| Compound | System | Functional | Remark | min. O-In bond distance [Å] | Distance from O to its farthest bonded In neighbor [Å] | Surface–adsorbate O–Hf bond length [Å] |
|---|---|---|---|---|---|---|
| hydroxylated bixbyite In2O3(111) surface with 3.4 bridging OH groups per nm² | surface O atom (bonded to 3 In, and to Hf of the adsorbate; 0.6 Å below the adsorbate-free surface's top heavy atom) beside the adsorbed product of the step O-H* + Hf(NEtMe)4 → O-Hf(NEtMe)3* + HNEtMe, 0.56 nm⁻² coverage | r2SCAN+rVV10 | the product may have lower forms | 2.10 | 2.33 | 2.24 |